First-principles data

| Crystal | Case | Method | Remark | ⁶⁷Zn NQCC (C_Q) [MHz] |
|---|---|---|---|---|
| amorphous phase of In-Ga-Zn-O with 2:1:3 cation stoichiometry | Zn atom (bonded to 4 O at 1.89 to 2.16 Å), defect-free, quenched sample 6 | LAK on r2SCAN geometries | such values missed their lab check; a learned potential made the glass | 28.3 |
| amorphous phase of In-Ga-Zn-O with 1:3:6 cation stoichiometry | Zn atom (bonded to 4 O at 1.92 to 2.16 Å), defect-free, quenched sample 5 | LAK on r2SCAN geometries | such values missed their lab check; a learned potential made the glass | 32.4 |